Computed values

r²SCAN + T-matrix and Boltzmann transport predicts that H substituting for O in monoclinic hafnia in P2_1/c (3-fold O site, q = -1, H relaxed off-site, no phonon-carrier scattering, isotropic average) (remark: this method missed its lab check on dopants that give free carriers; the defect's scattering is probably a little low; the change in the bonds probably reaches beyond the atoms calculated; the host's anharmonic force constants fit less well than usual) has a phonon thermal conductivity at room temperature and a defect density of 1 × 10¹⁷ cm⁻³ of 13.0 W/(m·K), a lattice thermal conductivity κ_L (300 K, 1e18 defects/cm³) of 13.0 W/(m·K), a lattice thermal conductivity κ_l (300 K, 1e19 defects/cm³) of 12.5 W/(m·K), a κ_L at room temperature with 1 × 10²⁰ defects/cm³ of 9.97 W/(m·K) and a 300 K lattice thermal conductivity at a defect density of 1E21 cm-3 of 5.24 W/(m·K). r²SCAN + T-matrix and Boltzmann transport predicts that Si on C's site in C in Fd-3m (neutral, 1e20 defects/cm³) (remark: this method missed its lab check) has a LTC at room temperature with the defect modelled solely by its mass difference ΔM of 1050 W/(m·K) and a phonon thermal conductivity at room temperature with defect-induced force-constant changes but no mass difference of 1260 W/(m·K). PBEsol (partly with r²SCAN force constants) + T-matrix and Boltzmann transport gives interstitial Li in 4H-silicon carbide (polytype 4H, defect charge +1, defect conc. 1E20/cm3, excl. free-carrier scattering, directional avg.) (remark: the same calculation in r2SCAN missed its lab check on dopants that give free carriers; the defect's scattering is probably a little low) a κ_ph at room temperature for a 20 nm phonon-boundary scattering length of 27.9 W/(m·K), a κ_ph at room temperature for a 100 nm phonon-boundary scattering length of 72.5 W/(m·K) and a κ_ph at room temperature for a 1000 nm phonon-boundary scattering length of 176 W/(m·K). PBEsol (partly with r²SCAN force constants) + T-matrix and Boltzmann transport predicts that Si substituting for Zn in indium gallium zinc oxide in R3m (modeled as ordered, 1 x 10^20 defects per cm^3 of charge +2, ignoring phonon scattering by free carriers, mean over all directions) (remark: the same calculation in r2SCAN missed its lab check on dopants that give free carriers; the defect's scattering is probably a little low; the real, disordered material conducts heat much less well) has a κ_ph at room temperature for a 20 nm phonon-boundary scattering length of 4.47 W/(m·K), a κ_ph at room temperature for a 100 nm phonon-boundary scattering length of 7.20 W/(m·K) and a κ_ph at room temperature for a 1000 nm phonon-boundary scattering length of 11.8 W/(m·K).